DFT results

HSE06@PBE predicts that ordered Ge1.5Si1.5N4 in #5 (-1.5% biaxial strain in the (001) plane) has a theoretical lowest direct band-gap energy E_dir of 4.738 eV.
HSE06 gives ordered Sc0.25In0.25Ga0.5N in #6 (+4.5% uniaxial strain along [100], other dimensions held) a theoretical lowest direct band-gap energy E_dir of 2.203 eV.